DFT results

[r²SCAN on HSE06 geometries] 4H-carborundum (space group #186), Pd substitutional on Si (PdSi), 4H polytype, charge -2, spin 1, on the hexagonal site of Si, about C3v symmetry, nucleus: Si with 4 C at 1.83 to 1.90 Å, 3.07 Å from the atom with the most spin, mean of 6 alike (remark: the ground state is unsure): Voronoi atomic spin population ρ = 0.023 electrons